Calculated properties

At the DFT-r2SCAN level, LuAP (space group #62) shows a hydrogenic donor ionization energy ED of 41.21 meV, an effective donor Bohr radius aD of 11.0 Å and a total (electronic + ionic) dielectric constant ε0 for screening of a point charge of 15.6.
According to DFT-r2SCAN, AlGaO₃ (space group #33) has a hydrogenic donor ionization energy ED of 39.73 meV, an effective donor Bohr radius aD of 14.1 Å and a total (electronic + ionic) dielectric constant ε0 for screening of a point charge of 12.8.